When a Si dangling bond (backed by three Si, a model of the Pb1 centre) near the interface of SiO2 on a Si(001) substrate (0.6 Å into the Si from interface 2, total charge 0, reaction: Si-H + NH3 → Si-NH2 + H2) is calculated with DFT (r2SCAN) (remark: one path at one site in one model; an end point may not be fully relaxed; not checked against measurements), the energy of the final state relative to the neutral passivated site alone and NH3 in the gas is 0.18 eV.
We ran r²SCAN+rVV10 on trivalent Si center back-bonded to two N atoms and one O atom near the Si(001)/Si4O5N2 interface (1.9 Å into the amorphous Si4O5N2 from interface 1, total charge 0, reaction: Si-H + NH3 → Si-NH2 + H2) (remark: one path at one site in one model; an end point may not be fully relaxed; not checked against measurements) and found that its energy of the final state relative to the neutral passivated site alone and NH3 in the gas is -0.61 eV.